ordered Sn<sub>0.25</sub>Ge<sub>0.75</sub>S<sub>0.5</sub>Se<sub>0.5</sub> (R3m, rhombohedral), (11-20) facet, 7.8 Å film; HSEsol; computed band gap: 1.23 eV
TiV<sub>5</sub> (C2/m, monoclinic), (110) facet, 10.9 Å film; HSE06 hybrid DFT; computed band gap: 0.00 eV
YZnSn<sub>2</sub> (P4/nmm, tetragonal), (100) facet, 4.3 Å film; HSEsol; computed band gap: 0.00 eV
In<sub>6</sub>P<sub>5</sub>As (C2, monoclinic), (100) facet, 12.5 Å film; DFT (PBEsol); computed band gap: 0.94 eV
V<sub>2</sub>NAs (P6<sub>3</sub>/mmc, hexagonal), (11-20) facet, 7.6 Å film; DFT (PBEsol); computed band gap: 0.00 eV
W<sub>3</sub>RuIr<sub>2</sub> (P4/mmm, tetragonal); HSE06 hybrid DFT; computed band gap: 0.00 eV
Ca<sub>2</sub>AsI (R-3m, rhombohedral), (11-20) facet, 6.5 Å film; HSE06 hybrid DFT; computed band gap: 1.32 eV
NiAuSn<sub>4</sub> (P4/mmm, tetragonal), (101) facet, 3.7 Å film; PBEsol+DMFT; computed band gap: 0.00 eV
InGa<sub>2</sub>Te<sub>4</sub> (I-42m, tetragonal), (101) facet, 16.3 Å film; DFT (PBEsol); computed band gap: 0.00 eV
HC2N3 (Cmc21), (110) surface, 3.9 Å film; r2SCAN+D3(BJ)-ATM; computed band gap: 2.89 eV
SrMg<sub>6</sub>La<sub>5</sub> (Immm, orthorhombic); DFT (PBEsol); computed band gap: 0.00 eV
CoNi<sub>2</sub>Ir (P4/mmm, tetragonal); rMGGAC; computed band gap: 0.00 eV
YZrB<sub>4</sub> (P6/mmm, hexagonal); SG4; computed band gap: 0.00 eV
LaCoC<sub>2</sub> (Amm2, orthorhombic), (010) facet, 11.3 Å film; BEEF-vdW; computed band gap: 0.00 eV
AgIn<sub>4</sub> (I4/m, tetragonal), (110) facet, 19.5 Å film; optB88-vdW; computed band gap: 0.00 eV
SnGe<sub>3</sub>Pb<sub>3</sub>C<sub>3</sub> (R3m, rhombohedral); r2SCAN+rVV10; computed band gap: 0.00 eV